Simulation summary

Task: estimate the ωB97M-V/SMD//B3LYP-D4 result for the third transition state in the aqueous cleavage of the Si-H bond of SiH2(OH)-H by F⁻ (3 further explicit waters, etchant at 1 mol/L, associative path; at this point: H transfer).
Answer: intrinsic atomic orbital charge on the central Si 1.45 e and intrinsic atomic orbital charge on the leaving H -0.62 e

Task: estimate the ωB97M-V/SMD//B3LYP-D4 result for the second reaction intermediate of aqueous-phase cleavage of SiH2(SiH3)-SiH3, a silicon cluster model, at the Si-Si bond by the F⁻ anion (6 further explicit waters, etchant at 1 mol/L, associative path; at this point: with the bond broken and a new group on the center).
Answer: intrinsic atomic orbital charge on the central Si 0.89 e, intrinsic atomic orbital charge on the leaving Si -0.28 e and Si-F Wiberg bond order (new bond) 0.55

Task: estimate the ωB97M-V/SMD//B3LYP-D4 result for the third first-order saddle point for F⁻-induced rupture of the Si-Ge bond in a Si(OH)3-Ge(SiH3)3 cluster representing SiGe, in aqueous solution (3 further explicit waters, etchant at 1 mol/L, associative path; at this point: H transfer).
Answer: intrinsic atomic orbital charge on the central Si 1.95 e and intrinsic atomic orbital charge on the leaving Ge -0.40 e

Q: What does ωB97M-V/SMD//B3LYP-D4 give for the second intermediate in the aqueous cleavage of the Si-Ge bond of Si(GeH3)2(OH)-GeH3 (a cluster model of SiGe) by F⁻ with NH4⁺ (3 further explicit waters, etchant at 1 mol/L, its parts already together, associative path; at this point: with the bond broken and a new group on the center)?
A: The intrinsic atomic orbital charge on the central Si is 1.17 e, the intrinsic atomic orbital charge on the leaving Ge is -0.36 e and the Si-F Wiberg bond order (new bond) is 0.59.

Q: What does ωB97M-V/SMD//B3LYP-D4 give for the second intermediate in the aqueous cleavage of the Si-Si bond of Si(NH2)3-SiH3 (a cluster model of silicon-rich nitride) by F⁻ (3 further explicit waters, etchant at 1 mol/L, associative path; at this point: with the bond broken and a new group on the center)?
A: The intrinsic atomic orbital charge on the central Si is 1.85 e, the intrinsic atomic orbital charge on the leaving Si is -0.31 e and the Si-F Wiberg bond order (new bond) is 0.60.